First-principles data

[DFT-LDA] KAuGe2 (potassium gold germanide) in P4/mmm: formation energy from the elements = 0.46 eV per atom
[PBEsol+SOC] Pb3Ge5 (lead germanide) in Amm2: calculated bandgap energy = 0.00 eV